DFT results

[transition-state theory on rev-vdW-DF2//r2SCAN+rVV10] W (110), bare, reaction [C4H9S]* + AlCl3 → Cl* + [C4H9S]AlCl2* at a full inhibitor layer of butanethiol (bound by BuSH → C4H9S* + ½ H2; 6.1 per nm²), cell footprint 1.48 nm², gas pressure set to 10 Pa (remark: not checked against measurements; from a constrained structure, not a true saddle; the top may be a constrained point on the way into the layer; with estimated vibrations): log10 of the first-order rate constant for reaction of the adsorbed species, in s⁻¹, at 250 °C = -15.9
[transition-state theory on r2SCAN+rVV10] amorphous SiO2 film surface with an areal OH density of 4.1/nm², reaction O-H* + MoO2Cl2 → O-MoO2Cl* + HCl at a full inhibitor layer of butanoic acid (bound by nPrCOOH + OH* → C4H7O2* + H2O; 3.4 per nm²), cell footprint 1.45 nm², gas pressure set to 10 Pa (remark: not checked against measurements; an unconfirmed saddle; one patch of a glass that a learned potential made; the slab has a lower form; with estimated vibrations): log10 of the first-order rate constant for reaction of the adsorbed species, in s⁻¹, at 400 °C = 1.3
[transition-state theory on ωB97M-V//r2SCAN+rVV10] amorphous HfO2 film surface with an areal OH density of 6.7/nm², reaction O-H* + Hf(NMe2)4 → O-Hf(NMe2)3* + HNMe2 (Hf(NMe2)4 = tetrakis(dimethylamido)hafnium) at a full inhibitor layer of p-toluidine (bound by toluidine + OH* → C7H8N* + H2O; 4.2 per nm²), cell footprint 1.19 nm², gas pressure set to 10 Pa (remark: not checked against measurements; from a constrained structure, not a true saddle; one patch of a glass that a learned potential made; with estimated vibrations): log10 of the first-order rate constant for reaction of the adsorbed species, in s⁻¹, at 250 °C = -45.0
[transition-state theory on optB88-vdW//r2SCAN+rVV10] Cu (110), bare, reaction HfCl4 → HfCl3* + Cl* at a full inhibitor layer of (dimethylamino)trimethylsilane (bound by SiMe3(NMe2) → SiC5H14N* + ½ H2; 1.9 per nm²), cell footprint 1.08 nm², gas pressure set to 10 Pa (remark: not checked against measurements; from a constrained structure, not a true saddle; the inhibitors move aside, over an unknown barrier; with estimated vibrations): log10 of the first-order rate constant for reaction of the adsorbed species, in s⁻¹, at 250 °C = 7.6
[transition-state theory on optB88-vdW//r2SCAN+rVV10] clean TiN(100), reaction Ru(EtCp)(NC4H4) → C11H12NRu* + H* (by C-H scission, with the H going to the surface's N; Ru(EtCp)(NC4H4) = (ethylcyclopentadienyl)(pyrrolyl)ruthenium), cell footprint 1.16 nm², gas pressure set to 10 Pa (remark: r2SCAN+rVV10 missed its lab check on sticking probabilities; a lower, reacted state exists; crowded by its periodic images; with estimated vibrations): log10 of the first-order rate constant for reaction of the adsorbed species, in s⁻¹, at 250 °C = 4.2
[transition-state theory on optB88-vdW//r2SCAN+rVV10] Ru (0001), bare, reaction SiH2(NEt2)2 → C8H21N2Si* + H* (by C-H scission; SiH2(NEt2)2 = bis(diethylamino)silane) at a full inhibitor layer of butanethiol (bound by BuSH → C4H9S* + ½ H2; 5.7 per nm²), less one molecule per cell,, cell footprint 1.57 nm², gas pressure set to 10 Pa (remark: not checked against measurements; an unconfirmed saddle; with estimated vibrations): log10 of the first-order rate constant for reaction of the adsorbed species, in s⁻¹, at 250 °C = -0.7